Formula & Symmetry & Functional & ρλ along the worst axis [×10⁻¹⁶ Ω m²] \\
\hline
Rh$_{4}$Zn$_{2}$GaGe & P4/mmm & r2SCAN & 21.5 \\